Within HSE12s, the (10-11) surface plane of trigonal Hf3Sc2N4 (P-3m1) (10.8 Å film) is found to have an average DOS within approximately ±0.2 eV of the Fermi level of 0.261 states/eV per atom.

Within DFT (r2SCAN), the (001) surface plane of tetragonal MoTa2O6 (P4_2/mnm) (12.8 Å film) is found to have a surface energy σ of 2.50 J m⁻².

Within r²SCAN+rVV10, monoclinic Al2Ni3Co3Nb4 (Pm) is found to have a volume per atom of 13.0 Å^3/atom.

tetragonal Cu3Ag2 (P4/nmm) was studied in DFT (PBEsol), where its average DOS within approximately ±0.4 eV of the Fermi level equals 0.295 states/eV per atom.